According to PET-OMat-S (machine-learned potential), the (110) surface of Mg3AuZn2 [P4/mmm] (7.0 Å thick) has a surface energy σ of 0.68 J/m².

According to DFT-HSE06, the (11-20) surface of RbScS2 [R-3m] (5.7 Å thick) has an electron affinity of 2.08 eV.

According to BEEF-vdW, HfZr5Al6 [C2/m] (middle pair) has a density of states within about 0.4 eV of the Fermi energy of 0.785 states/eV per atom.

According to DFT-HSE06, the (010) surface of zinc metatitanate (ZnTiO3) [Cmc2_1] (20.5 Å thick) has a calculated Eg (direct) of 4.038 eV. In the lab, bulk ZnTiO3 (R-3) shows a band gap of 3.1 eV.

According to HISS+SOC, the (010) surface of Bi2Se2Te [Immm] (8.7 Å thick) (remark: doubtful: it includes the strain energy of another functional's geometry) has a surface energy σ of 0.20 J/m².

At the DFT-r2SCAN level, an atomically thin sheet of In4Se3S (remark: doubtful) shows an ionization potential (IP) of 6.33 eV.

According to B3PW91, neutral antisite Cu on the Pd sublattice in PdCuGaO4 [Imma] (supercell of 28 atoms) has a calculated ε(lowest unoccupied) − ε(highest occupied) of 0.000 eV, a M_tot per cell of 3 μ_B and a largest atomic spin magnetic moment of 0.808 μ_B.

At the SG4 level, a neutral La interstitial in La2ZrPd9 [P4/mmm] (supercell of 24 atoms) shows a density of states within about 0.4 eV of the Fermi energy of 0.284 states/eV per atom.

At the WC level, Hg incorporated on the In sublattice (12-fold site) in LaMnIn5 [P4/mmm] (site fraction 1/20) (remark: doubtful: it includes the strain energy of another functional's geometry) shows a substitutional energy of -0.29 eV.

At the EAM (force field) level, Mg5Zr4 [I4/mmm] shows a bulk modulus K of 81 GPa.

According to r2SCAN+D3(BJ), Ag incorporated on the Si sublattice (site 1 of 2) in silicon diselenide (SiSe2) [P2_1/c] (6.25% Ag-doped) has an average distance from the dopant site to its 4 nearest neighbors of 2.620 Å and a volume change per atom of 0.199 %.

According to HISS, an atomically thin sheet of In2SSe2 [C2/m] (number of layers: 2) has an electron affinity of 4.43 eV.

At the PET-MAD-S 1.6 (machine-learned potential) level, Rb2Be8AsP5 [P2/m] shows a vt (polycrystal) of 4.186 km/s and a Debye temperature from elastic constants of 539.8 K.

At the TM level, the (010) surface of HgGa2Se2 [C2/m] (5.6 Å film) shows an ionization potential (IP) of 5.11 eV.

According to DFT-HSE06, HfTi3N [Amm2] (remark: doubtful: it includes the strain energy of another functional's geometry) has an E_form of -0.79 eV atom⁻¹.

At the DFT-r2SCAN level, a neutral Ga monovacancy (site 1 of 4) in Sc2TiGa9 [P4/mmm] (supercell of 24 atoms) shows an average outward breathing displacement of the defect's nearest neighbours of -0.081 Å and a maximum displacement of a host atom from its unrelaxed position of 0.160 Å.